Calculated properties

- Si(100)-(2×1):Cl with one Cl on each dimer atom, etch step (*Ge)2(*GeCl)SiCl → the surface without it + SiCl2(g) (SiCl2 leaving, with its neighbour's Cl; Ge in place of three of the site's Si neighbours), 1.18 nm² surface cell: RPBE//r²SCAN+rVV10 (remark: r2SCAN+rVV10 missed its lab check on desorption; for the first to leave a perfect terrace) reaction energy to the separated products 2.61 eV, ΔE_des of the gaseous product -0.41 eV
- surface step CH3C(C)CHC(CH)CH3* + O* → CH3C(C)CHC(C)CH3* + OH* on the (0001) face of ruthenium: RPBE//rev-vdW-DF2 (remark: not checked against measurements) ΔE_rxn (species adsorbed separately) 0.27 eV
- reaction HBr* → Br* + H* on N-terminated ε-TaN(10-11): r²SCAN+rVV10//rev-vdW-DF2 (remark: not checked against measurements) ΔE_rxn (species adsorbed separately) -2.93 eV
- surface reaction PO(ads) → O(ads) + P(ads) on Mo(321): r²SCAN+rVV10//rev-vdW-DF2 (remark: not checked against measurements) ΔE_rxn (species adsorbed separately) -1.58 eV
- clean W(110), reaction [C5H14NSi]* + HfCp2Me2 → Me* + [C5H14NSi]Hf(C5H5)2Me* (HfCp2Me2 = bis(cyclopentadienyl)dimethylhafnium) at a full inhibitor layer of (dimethylamino)trimethylsilane (bound by SiMe3(NMe2) → SiC5H14N* + ½ H2; 2.0 per nm²), 1.48 nm² supercell: optB88-vdW//r²SCAN+rVV10 (remark: not checked against measurements; other bonds change too) ΔE_rxn (separated reactants → adsorbed products) -0.07 eV
- amorphous Al2O3 with 7.2 OH per nm², reaction [CH3O3S]* + MoCl5 → Cl* + [CH3O3S]MoCl4 at a full inhibitor layer of methanesulfonic acid (bound by MeSO3H + OH* → CH3SO3* + H2O; 3.6 per nm²), 1.11 nm² cell: r²SCAN+rVV10 (remark: not checked against measurements; in the adsorbed product the ligand only bridges to the surface; one patch of a glass that a learned potential made; the slab has a lower form) ΔE_rxn (separated reactants → adsorbed products) -0.67 eV
- the reaction SiBrCl2* → SiBrCl* + Cl* on Si-terminated C49-TiSi2(021) (axes a < c < b): RPBE//rev-vdW-DF2 (remark: not checked against measurements) ΔE_rxn (species adsorbed separately) -0.51 eV
- clean TiN(100), reaction MoCl5 → MoCl4* + Cl* at a full inhibitor layer of 1-hexyne (bound by BuCCH → C6H9* + ½ H2; 5.6 per nm²), less one molecule per cell,, 1.78 nm² supercell: r²SCAN+rVV10 (remark: not checked against measurements; other bonds change too; the inhibitors move aside, over an unknown barrier) ΔE_rxn (separated reactants → adsorbed products) -4.20 eV